{"formula": "In2GaSb3", "sg": "I-4m2", "xc": "PET-OMat-S (machine-learned potential)", "formation energy [eV per atom]": -0.11}